First-principles data

Pd3Al (Cmmm), on the lattice of Ni3Al / HSE06 / calculated band gap 0.00 eV